Compound & System & Functional & Remark & Initial-state Zn 1s core-level binding energy shift relative to the Zn average in the defect-free film [eV] & ΔEB(Zn 1s, initial state) with respect to the same site in the defect-free cell [eV] \\
\hline
amorphous InGaZnO₄ & Zn atom (bonded to 4 O; 3.78 Å from the defect) at interstitial H (charge -1; as H on metal; nearest metals Zn at 1.7 Å, Zn at 1.7 Å, In at 2.6 Å, Ga at 3.3 Å and Zn at 3.3 Å) & r2SCAN meta-GGA & not checked against measurements; a learned potential made the glass; usually not the lowest form at this charge; without the cell's charged background, about 0.2 eV higher per unit of positive charge; with the core hole its sign may differ & 0.16 & 0.05 \\